DFT results

Within transition-state theory on rev-vdW-DF2//r2SCAN+rVV10, MoCl5 adsorbed on a full inhibitor layer of ethanol (bound by EtOH + OH* → C2H5O* + H2O; 3.4 per nm²), less one molecule per cell, on amorphous SiO<sub>2</sub> surface with an OH density of 4.1 nm⁻² (1.45 nm² periodic slab, gas held at 10 Pa) (remark: not checked against measurements; one patch of a glass that a learned potential made; the slab has a lower form; with estimated vibrations) is found to have a log₁₀ of the equilibrium fractional surface coverage of the undissociated molecule at 400 °C, reactions excluded of -6.9.